Calculated properties

According to transition-state theory on optB88-vdW//r2SCAN+rVV10, the reaction [C4H10O3P]* + Ru(tmm)(CO)3 → [C4H10O3P]Ru(tmm)(CO)2* + CO (Ru(tmm)(CO)3 = tricarbonyl(trimethylenemethane)ruthenium) at a full inhibitor layer of butylphosphonic acid (bound by BuPO3H2 → PC4H10O3* + ½ H2; 5.4 per nm²) on clean Cu(111) (1.48 nm² periodic slab, gas held at 10 Pa) (remark: not checked against measurements; from a constrained structure, not a true saddle; with estimated vibrations) has a decadic logarithm of the rate coefficient in s⁻¹ for reaction out of the adsorbed state at 250 °C of -40.0.

At the transition-state theory on optB88-vdW//r2SCAN+rVV10 level, the reaction [C4H9S]* + HfCl4 → Cl* + [C4H9S]HfCl3 at a full inhibitor layer of butanethiol (bound by BuSH + OH* → C4H9S* + H2O; 3.8 per nm²), less one molecule per cell, on hydroxylated monoclinic HfO2(-111), with 2.3 terminal OH and 2.3 bridging OH per nm² (1.31 nm² cell, gas at 10 Pa) (remark: not checked against measurements; no saddle was found; the adsorbed product is only the whole precursor, with a bridging ligand; the products lie above the transition state; with estimated vibrations) shows a log10 of the site-normalised net rate (s⁻¹) at 150 °C, parallel reactions not considered of -8.5, a log10 of the site-normalised net rate (s⁻¹) at 250 °C, parallel reactions not considered of -2.9 and a log10 of the site-normalised net rate (s⁻¹) at 350 °C, parallel reactions not considered of 0.6.

At the r2SCAN+rVV10 level, MoO2Cl2 adsorbed on a full inhibitor layer of pinacolborane (bound by HBpin → BC6H12O2* + ½ H2; 2.6 per nm²), less one molecule per cell, on clean Mo(110) (1.54 nm² surface unit cell) (remark: not checked against measurements) shows an adsorption energy of the intact molecule, negative when bound of -5.68 eV.

At the rev-vdW-DF2//r2SCAN+rVV10 level, the reaction [C6H6N]* + Mo(CO)6 → [C6H6N]Mo(CO)5* + CO at a full inhibitor layer of aniline (bound by aniline → C6H6N* + ½ H2; 4.5 per nm²) on TiN (100), bare (1.78 nm² surface unit cell) (remark: not checked against measurements; from a constrained structure, not a true saddle) shows an apparent barrier (transition state vs. separated reactants) of 5.22 eV and an activation energy Ea referenced to the adsorbed state of 5.46 eV.

According to transition-state theory on r2SCAN+rVV10, the reaction O-H* + GaMe3 → O-GaMe2* + CH4 (GaMe3 = trimethylgallium) at a full inhibitor layer of (dimethylamino)trimethylsilane (bound by SiMe3(NMe2) + H* → SiC3H9* + C2H7N; 2.8 per nm²), less one molecule per cell, on amorphous SiO2 film surface with an areal OH density of 4.1/nm² (1.45 nm² periodic slab, gas held at 10 Pa) (remark: not checked against measurements; one patch of a glass that a learned potential made; the slab has a lower form; with estimated vibrations) has a log10 of the site-normalised net rate (s⁻¹) at 150 °C, parallel reactions not considered of -4.2, a log10 of the site-normalised net rate (s⁻¹) at 250 °C, parallel reactions not considered of -3.8 and a log10 of the site-normalised net rate (s⁻¹) at 350 °C, parallel reactions not considered of -3.5.

According to transition-state theory on r2SCAN+rVV10, tetrakis(dimethylamido)hafnium adsorbed on a full inhibitor layer of aniline (bound by aniline → C6H6N* + ½ H2; 3.3 per nm²), less one molecule per cell, on clean Ru(10-10) (0.92 nm² surface unit cell) (remark: not checked against measurements; crowded by its periodic images; r2SCAN+rVV10's magnetism here may be an artefact; with estimated vibrations) has an Ea(molecular desorption, 250 °C) in the Arrhenius rate law of 1.22 eV, a log10 of the pre-exponential factor for molecular desorption in s⁻¹ at 250 °C of 19.1, a 150 °C rate constant for desorption as the intact molecule, as log10(k/s⁻¹) of 4.5, a 250 °C rate constant for desorption as the intact molecule, as log10(k/s⁻¹) of 7.3 and a 350 °C rate constant for desorption as the intact molecule, as log10(k/s⁻¹) of 9.2.

According to r2SCAN+rVV10, the reaction Mo(cht)(CO)3 → C10H7MoO3* + H* (by C-H scission; Mo(cht)(CO)3 = tricarbonyl(cycloheptatriene)molybdenum) at a full inhibitor layer of butanal (bound by butanal → C4H7O* + ½ H2; 4.0 per nm²), less one molecule per cell, on clean W(110) (1.48 nm² surface unit cell) (remark: the inhibitors move aside, over an unknown barrier) has a Bader partial charge on the reacting W atom in the transition-state structure of 0.26 e, a Bader partial charge on the reacting C atom in the transition-state structure of -0.30 e and a Bader partial charge on the reacting H atom in the transition-state structure of -0.10 e.

According to transition-state theory on r2SCAN+rVV10, the reaction Co(C5H5)* + H2 → CoH(C5H5)* + H* (with that H on an atom that held the fragment) on amorphous Si3N4 with 4.3 NH2 and 4.3 NH per nm², carrying the product of N-H* + CoCp2 → N-Co(C5H5)* + CpH (1.16 nm² periodic slab, gas held at 10 Pa) (remark: not checked against measurements; its edge-sharing tetrahedra may be unusually reactive; one patch of a glass that a learned potential made; the precursor's own reaction is doubtful; the reference surface relaxed to a lower form; the slab has a lower form) has a common logarithm of the rate coefficient for the reverse process (per second) at 250 °C of 4.7.

According to transition-state theory on HSE06-D3(BJ)//r2SCAN+rVV10, the reaction O-H* + Hf(NEtMe)4 → O-Hf(NEtMe)3* + HNEtMe (Hf(NEtMe)4 = tetrakis(ethylmethylamido)hafnium) on (0001) face of 4H-SiC with a single OH on every outermost silicon (1.80 nm² periodic slab, gas held at 10 Pa) (remark: r2SCAN+rVV10 missed its lab check on sticking probabilities; on the hexagonally stacked one of this polytype's two terraces) has a log10 of the site-normalised net rate (s⁻¹) at 150 °C, parallel reactions not considered of 3.9, a log10 of the site-normalised net rate (s⁻¹) at 250 °C, parallel reactions not considered of 2.8, a log10 of the site-normalised net rate (s⁻¹) at 350 °C, parallel reactions not considered of 1.9 and a log10 of the site-normalised net rate (s⁻¹) at 450 °C, parallel reactions not considered of 1.2.